When Si: silicon with 1 N and 2 S added, and 4 Si removed, in charge state +1, structure f0fcea is calculated with PBEsol, the E − E<sub>initial</sub> is -0.52 eV.
When HfO2: monoclinic HfO2 with 2 Ta added, and 2 Hf and 1 O removed, in charge state +2, structure 4d1f4c is calculated with r2SCAN meta-GGA, the E − E<sub>initial</sub> is -0.48 eV.
When Al2O3: α-Al2O3 with 1 Cl and 1 N added, and 3 O removed, structure 199462 is calculated with PBEsol, the E − E<sub>initial</sub> is 0.09 eV.
When MoS2: monolayer MoS2 with 2 O and 1 H added, and 1 Mo removed, structure 8022d4 is calculated with r2SCAN meta-GGA, the E − E<sub>initial</sub> is 0.09 eV.